DFT-r2SCAN run on rhombohedral FeZnO3 (iron zinc oxide) (space group #148), In substitutional on Zn (In_Zn), 1 in 8 (remark: doubtful: the cells may differ in a second way, such as a distortion that only some of them made, so their differences needn't come from the stated change) finished: density of states within about 0.4 eV of the Fermi level = 0.210 states/eV per atom, spin polarisation near the Fermi level = 42.90 %, largest spin moment on one atom = 3.939 μB
DFT (LDA) run on tetragonal intermetallic Ta2W2Ru (space group #139) finished: density of states within about 0.4 eV of the Fermi level = 0.741 states/eV per atom
DFT-HSE06 run on tetragonal Ti3PtO (titanium platinum oxide) (space group #140), Zr substitutional on Ti (Zr_Ti) (15-fold site), 4.17% Zr finished: density of states within about 0.4 eV of the Fermi level = 0.614 states/eV per atom
DFT-HSE06 run on tetragonal intermetallic Pd9Cu2Zn (space group #123), Cd substitutional on Zn (Cd_Zn), 1 in 4 finished: density of states within about 0.4 eV of the Fermi level = 0.655 states/eV per atom
OFR2 run on tetragonal intermetallic SrZr2Pt2 (space group #139), neutral interstitial O atom (O_i), 25-atom cell finished: density of states within about 0.4 eV of the Fermi level = 0.565 states/eV per atom
rVV10 run on monoclinic VMo2NbS8 (vanadium molybdenum niobium sulfide) (space group #8), neutral interstitial H atom (H_i), 24-atom cell finished: density of states within about 0.4 eV of the Fermi level = 0.451 states/eV per atom
DFT-HSE06 run on TaW2SnS8 (tantalum tungsten tin sulfide), Se substitutional on S (Se_S) (next to 3 W) in a sheet, 1 in 32 (remark: doubtful: the cell isn't fully relaxed) finished: density of states within about 0.4 eV of the Fermi level = 0.198 states/eV per atom
HSE12 run on tetragonal intermetallic MgLa5Sc2 (space group #107) finished: density of states within about 0.4 eV of the Fermi level = 0.872 states/eV per atom
DFT-r2SCAN run on hexagonal CaPt3B (calcium platinum boride) (space group #187), neutral interstitial O atom (O_i), 30-atom cell finished: density of states within about 0.4 eV of the Fermi level = 0.266 states/eV per atom
r2SCAN+SOC run on Hf2InTe4 (space group P2/m), Nb substituting for Hf (site 1 of 2), 1 in 8 finished: density of states within about 0.4 eV of the Fermi level = 0.364 states/eV per atom
BEEF-vdW run on monoclinic Mn3TeO8 (space group #12), neutral O monovacancy (V_O) (site 2 of 3), 36-atom cell (remark: not the ground state) finished: density of states within about 0.4 eV of the Fermi level = 0.234 states/eV per atom, spin polarisation near the Fermi level = 62.11 %, net spin moment of the cell = 32.84 μB, largest spin moment on one atom = 3.715 μB
DFT-HSE06 run on monoclinic intermetallic La2Zn5Sn (space group #11), neutral La self-interstitial (La_i), 32-atom cell finished: density of states within about 0.4 eV of the Fermi level = 0.359 states/eV per atom
r2SCAN+rVV10 run on trigonal Ti3Mo3Ge2Si (space group #157), neutral Mo monovacancy (V_Mo), 27-atom cell finished: density of states within about 0.4 eV of the Fermi level = 0.664 states/eV per atom
DFT-HSE06 run on Ba2AuGa3Ge4 (space group P-4m2), neutral Au-on-Ga antisite (5-fold site), 40-atom cell finished: density of states within about 0.4 eV of the Fermi level = 0.273 states/eV per atom
DFT-HSE06 run on trigonal intermetallic Pd3Au4AgSn8 (space group #164) finished: density of states within about 0.4 eV of the Fermi level = 0.296 states/eV per atom
r2SCAN-L run on tetragonal V3P (vanadium phosphide) (space group #82), neutral interstitial C atom (C_i), 32-atom cell finished: density of states within about 0.4 eV of the Fermi level = 0.815 states/eV per atom